At the scalar-relativistic CCSD(T) level, an isolated pair of neutral Ti and Ge atoms (lowest electronic state found, spin-unrestricted) (remark: unlike r2SCAN's) shows a net number of unpaired electrons at 2 Å of 0.00.
At the ωB97X-D3(BJ) level, the gas-phase protolysis MoH2Cp2 + N2H4 → MoH(NH2NH)Cp2 + H2 shows a ΔS of reaction at 1 bar and 298 K of -37.3 J/(mol K) and a ZPE correction to ΔH$_{rxn}$ of -20.3 kJ/mol.
According to scalar-relativistic MP2, an isolated K⁰–Hg⁰ atom pair (vs. E$_{cm}$, classical scattering on the repulsive part of V(r), lowest state found) (remark: not checked against measurements; less sure, as one determinant describes the pair poorly) has a momentum-transfer cross section at 3000 eV of 0.805 Å².
At the ωB97M-V//ωB97X-D3(BJ) level, the gas-phase dissociative electron attachment e⁻ + SiH2(iPr) → SiH(iPr) + H⁻ (remark: not checked against measurements) shows a reaction threshold energy from thermochemistry at 0 K of 1.96 eV.
At the HSE level, Cl interstitial defect in a low-density amorphous InGaZnO$_4$ network (5.53 g cm⁻³) (relative to ½Cl$_2$ with E$_F$ at the conduction band minimum, for a site whose q = -1 configuration is chloride, Cl bridging two Zn atoms at 2.24 and 2.36 Å) (remark: a learned potential made the glass; not checked against measurements; one site in one model) shows an energy of formation for charge state -1 of -1.27 eV.
According to optB88-vdW//r2SCAN+rVV10, dicarbonyl(cyclopentadienyl)(ethyl)ruthenium adsorbed on a full inhibitor layer of acetic acid (bound by AcOH + OH* → C2H3O2* + H2O; 0.7 per nm²) on methylated amorphous SiO2 (a model of SiOCH), with 2.8 Si-CH3 and 1.4 OH per nm² (1.45 nm² cell) (remark: not checked against measurements; one patch of a glass that a learned potential made; the slab may have a lower form) has an adsorption energy for molecular (undissociated) adsorption, negative if favorable of -0.75 eV.
At the RPBE ΔSCF on r2SCAN+rVV10 geometries level, a C atom (in C2H5N; bonded to 3 H and N) of reacted Ta(NMe2)5 (split into C8H24N4Ta (on Al and Ru), C2H5N (on Al and Ru) and H (on Ru)) on bare RuAl(110) (coverage 1.00 per nm²) (remark: its lab check passed, but had no case like this; other products may be lower) shows a C 1s core-level binding energy (CLBE, Fermi-level reference, aligned to one measured peak) of 285.72 eV.
According to transition-state theory with Eckart tunneling on PBE0-D3(BJ)//ωB97X-D3(BJ), the homogeneous gas-phase protolytic reaction between NbCl$_5$ and N$_2$H$_4$ producing Nb(NH$_2$NH)Cl$_4$ and HCl (remark: the same calculation in ωB97M-V missed its lab check on rates; overstated, as the saddle lies below the reactants) has a decadic logarithm of the reaction rate constant in cm³ per molecule per second at 100 °C in the high-pressure limit of -12.4, a decadic logarithm of the reaction rate constant in cm³ per molecule per second at 200 °C in the high-pressure limit of -13.0, a decadic logarithm of the reaction rate constant in cm³ per molecule per second at 300 °C in the high-pressure limit of -13.4 and a decadic logarithm of the reaction rate constant in cm³ per molecule per second at 400 °C in the high-pressure limit of -13.6.
At the r2SCAN+rVV10 level, wurtzite AlN doped with 8.33% In on the cation sites ((0001)-oriented film at +3% epitaxial strain, biaxial, one Al$_{44}$In$_4$N$_{48}$ special quasirandom structure, uniform switching through the hexagonal layered (h-BN-type) phase) shows a volume per cation at the transition state of 19.72 Å³, a ratio of lattice constants c/a at the transition state of 1.348 and a computed band gap E$_g$ (at the transition state) of 3.35 eV.
According to DFT-LDA, SrHfO$_3$ in its perovskite form (single-domain Pnma film, (110) epitaxy, isotropic in-plane strain -2%, pseudocubic b ≥ a, lattice vectors held fixed, 0 K) (remark: not checked against measurements) has a smallest principal static dielectric constant ε$_s$,min of 22.0, an intermediate principal static dielectric constant of 23.1 and a largest principal static dielectric constant of 27.7.
At the r2SCAN + T-matrix level, Zr at the B position ($\mathrm{Zr_{B}}$) in BN (boron nitride) (space group F$\bar{4}$3m, no. 216) (charge state +1) (remark: not checked against measurements; the defect's scattering is probably a little low; a weak resonance can come from the cell's size) shows a phonon-scattering resonance frequency f$_{res}$ of 4.6 THz.
At the HSE06 on r2SCAN geometries level, a Ga atom (bonded to 4 O at 1.81 to 1.88 Å) in amorphous In-Ga-O with In:Ga = 1:1 (defect-free, melt-quenched sample 3) (remark: such values missed their lab check; a learned potential made the glass) shows a ⁷¹Ga QCC (C_Q) of 10.3 MHz.